Simulation summary

Compound	System	Method	Remark	Result
the reaction CH2C* + O* → CHC* + OH* on Mo(321)	-	harmonic transition-state theory on RPBE//rev-vdW-DF2	-	log10 of the forward rate constant in s⁻¹ at 200 °C, per site at unit coverages 0.4; log10 of the forward rate constant in s⁻¹ at 300 °C, per site at unit coverages 2.7; log10 of the forward rate constant in s⁻¹ at 400 °C, per site at unit coverages 4.3; log10 of the site-normalized backward rate constant in s⁻¹ at unit coverages, 300 °C 1.5
conversion of adsorbed Rh(CH$_{3}$)(PF$_{3}$)$_{2}$ and adsorbed hydrogen into adsorbed Rh(PF$_{3}$)$_{2}$ and adsorbed CH$_{4}$ on Rh(211)	-	harmonic transition-state theory on rev-vdW-DF2	this method missed its lab check on barriers; the barrier may be far too high, as the path may not begin at the reactant's lowest pose	log10 of the forward rate constant in s⁻¹ at 200 °C, per site at unit coverages 2.8; log10 of the forward rate constant in s⁻¹ at 300 °C, per site at unit coverages 4.7; log10 of the forward rate constant in s⁻¹ at 400 °C, per site at unit coverages 5.9; log10 of the site-normalized backward rate constant in s⁻¹ at unit coverages, 300 °C 0.3
the reaction Ru(CH2CHCHCH2)(PhEt)* → Ru(cyclo[C(CHCH3)CHCHCHCHCH])(CH2CHCHCH2)* + H* on Ru(0001) precovered with 0.6 PhEt per nm²	1.59 nm² cell, PhEt: ethylbenzene	harmonic transition-state theory on RPBE//rev-vdW-DF2	may be too fast, as any rise to the separated fragments isn't counted; the reactant is unbound in this method, so this means little	decadic logarithm of the forward rate coefficient in s⁻¹ at 200 °C 9.9; decadic logarithm of the forward rate coefficient in s⁻¹ at 300 °C 10.5; decadic logarithm of the forward rate coefficient in s⁻¹ at 400 °C 10.9